DFT results

Compound	Space group	Case	Theory	Result
orthorhombic B3C2N3	Imm2	-	r²SCANh	volume 9.3 Å³ per atom
trigonal SnGa2TeSe2	P3m1	-	Slack's formula on r²SCAN+rVV10's elastic constants	lattice thermal conductivity at 300 K by Slack's formula 1.4 W/(m K)
monoclinic ordered Cd0.5Zn0.5Cl2	P2/c	-	HSE06+D3	volume 22.5 Å³ per atom
hexagonal Os3TaSiB	P-62m	-	DFT (r2SCAN)	net magnetic moment 0.00 μB per atom
orthorhombic ordered BaBeSb0.5As1.5	Imm2	-	DFT-PBE	formation energy -0.64 eV per atom
CsBeF3	Pnma	-	r²SCAN+rVV10	formation energy -3.42 eV per atom
orthorhombic MoNbB2	Amm2	(001) surface plane	DFT (r2SCAN)	surface energy 3.28 J/m²
monoclinic InCs2BSe5	Cc	-	DFT (r2SCAN)	net magnetic moment 0.00 μB per atom
monoclinic VMnF5	C2/c	-	r²SCAN+U	net magnetic moment 0.00 μB per atom
triclinic RuFeF6	P-1	-	r²SCAN+rVV10	calculated least direct gap 0.44 eV
monoclinic FeSiO4H	Pm	-	DFT (r2SCAN)	calculated band gap 1.64 eV
rhombohedral La2GeI2	R-3m	-	r²SCAN+D4	formation energy -1.51 eV per atom